Simulation summary

## amorphous Ga-Zn mixed oxide with a molar Ga-to-Zn ratio of 2:1, O atom (bonded to 3 Ga and 1 Zn; to 2 Ga and 1 Zn without the defect; 3.06 Å from the defect) at an O vacancy with one H 3.0 Å away (charge -1; as H on metal; the missing O was bonded to 2 Ga and 2 Zn; the metals nearest to the vacant site are Ga at 1.1 Å, Ga at 1.7 Å, Zn at 2.5 Å, Ga at 3.2 Å and Zn at 3.4 Å)
DFT (r2SCAN) results
remark: not checked against measurements; a learned potential made the glass; metals trap two of the electrons; includes a lasting rearrangement of the glass; without the cell's charged background, about 0.2 eV higher per unit of positive charge; with the core hole its sign may differ
initial-state O 1s core-level binding energy shift relative to the O average in the defect-free film: -0.39 eV
initial-state ΔBE(O 1s) vs. the same atom without the defect: -0.07 eV

## HfZrO4 (space group Pc), Ga on Hf's site next to interstitial H, polar orthorhombic phase, Hf and Zr in alternate (001) planes, charge -1, spin 1/2, about C1 symmetry, nucleus: Ga with 3 O at 1.87 to 1.99 Å and 1 H at 1.90 Å, part of the defect and with the most spin
hybrid DFT (HSE06) results
remark: this charge is never the stable one; the isotropic part lacks core polarization
gallium-69 hyperfine parameter along the principal axis of weakest coupling: 4599 MHz
middle principal value of A(⁶⁹Ga) by magnitude: 4603 MHz
⁶⁹Ga A-tensor eigenvalue of largest magnitude: 4836 MHz

## hydroxylated anatase TiO2(001) at a terminal OH coverage of 4.7 nm⁻², Cl atom (in Cl5Si2; bonded to Si; one of 5 alike) of the adsorbed product of the step O-H* + Si2Cl6 → O-Si(SiCl3)Cl2* + HCl (SiCl3 = trichlorosilyl), θ = 0.78 nm⁻²
r2SCAN ΔSCF on r2SCAN+rVV10 geometries results
remark: its lab check passed, but had no case like this; the real surface's full reconstruction is left out; the product may have lower forms
Cl 2p3/2 binding energy (referenced to the vacuum level of the adsorbate-free surface, calibrated to one measured line): 205.32 eV

## ScAl (space group Pm-3m), iridium impurity atoms dissolved, element-rich limits at μi = μi(pure element) or where a vacancy formation energy reaches zero, other compounds neglected
PBEsol on r2SCAN geometries results
remark: the same calculation in r2SCAN missed its lab check; may not be converged with the cell's size; this route is in doubt
Q (V_Sc mechanism, equilibrium, Sc-rich, from the most stable site): 4.47 eV
Al-rich equilibrium activation enthalpy of diffusion via V_Sc, with its most stable site as the zero of energy: 1.67 eV

## zinc-blende GeSi (space group F-43m), Cr on Ge's site, ordered model, charge -1, 3 unpaired electrons, no free-carrier scattering, 1e20 defects/cm³
PBEsol (partly with r2SCAN force constants) + T-matrix and Boltzmann transport results
remark: the same calculation in r2SCAN missed its lab check on dopants that give free carriers; leaves out scattering by the defect's spin or reorientation; rough, as its electronic state depends on the k-points; the real, disordered material conducts heat much less well
κL at 200 K: 28.6 W m⁻¹ K⁻¹
κL at 400 K: 20.7 W m⁻¹ K⁻¹
κL at 600 K: 16.5 W m⁻¹ K⁻¹

## monoclinic HfO2 (space group P2_1/c), Ba substituting for Hf neighboring an O vacancy defect (Ba_Hf–v_O), ground-state configuration in each charge state
hybrid DFT (HSE06) results
remark: not checked against measurements
ΔE_form at ε_vol = -1.5% (hydrostatic), q = -2, EF at VBM: 270 meV
ΔE_form at ε_vol = +1.5% (hydrostatic), q = -2, EF at VBM: -267 meV
change in defect formation energy at -2% biaxial strain in the (001) plane for charge state -2, with the Fermi level at the VBM: 771 meV
change in defect formation energy at +2% biaxial strain in the (001) plane for charge state -2, with the Fermi level at the VBM: -698 meV
change in defect formation energy at -1% strain under uniaxial stress along [100], charge state -2, Fermi level at the VBM: 133 meV
change in defect formation energy at +1% strain under uniaxial stress along [100], charge state -2, Fermi level at the VBM: -150 meV

## rock salt GaN with Sr on 4.17% of the cation sites and Ge on 4.17% of the cation sites, stress-free, one quasi-random Ga44Sr2Ge2N48 cell
r2SCAN+rVV10 results
N effective coordination number: 5.7
mean bond distance of N to its bonded neighbours: 2.110 angstrom

## reaction Ir(C2H4)2(Cp)* → Ir(C2H4)2* + (Cp)* on Si-terminated IrSi(011) (axes b < a < c)
harmonic transition-state theory on RPBE//rev-vdW-DF2 results
remark: the barrier may be far too high, as the path may not begin at the reactant's lowest pose; DFT didn't follow the whole path
log10 of the reverse rate coefficient in s⁻¹ per surface site at 300 °C, for unit coverages of the reacting species: -6.5
log10 of the reaction probability per incident gas molecule at 300 °C: -12.7

## Cu(dmap)2* to Cu(CH3N(CH3)CH2CH(CH2)O)(dmap)* + H* step on Al-terminated θ-CuAl2(001) at a CH3CH(CH2)CH3 precoverage of 2.7 per nm², 1.83 nm² cell, dmap: 1-dimethylamino-2-propoxide
harmonic transition-state theory on r2SCAN+rVV10//rev-vdW-DF2 results
remark: the same calculation in rev-vdW-DF2 missed its lab check on clean surfaces' barriers; the surface itself rearranges; the layer rearranges into a higher form than its reference, and a lower one may exist; the search may have missed a lower arrangement of the layer; may be too fast, as any rise to the separated fragments isn't counted
log10 kf(200 °C) in s⁻¹: -7.3
log10 kf(300 °C) in s⁻¹: -3.8
log10 kf(400 °C) in s⁻¹: -1.3

## unpassivated GaSb(110) surface, etch step *GaCl + HCl(g) → *GaCl-Cl + H (on 1 Sb) (HCl splitting its H-Cl bond; once the site has reacted with 1 HCl), 1.58 nm² surface cell
r2SCAN+rVV10 results
change in zero-point energy upon adsorption, before reaction: 0.04 eV

## amorphous In-Ga-Zn oxide (In:Ga:Zn = 3:1:1), In atom (bonded to 5 O at 2.07 to 2.18 Å), defect-free, quenched sample 6
LAK on r2SCAN geometries results
remark: such values missed their lab check, which had only other elements; a learned potential made the glass
¹¹⁵In NMR quadrupolar coupling parameter C_Q: 113 MHz

## isolated Ta atom on suspended defect-free single-layer h-BN, strained 2% biaxially in tension, at the relaxed adatom position
r2SCAN+rVV10 results
remark: this method missed its lab check
absolute out-of-plane displacement from the sheet mid-plane: 1.90 angstrom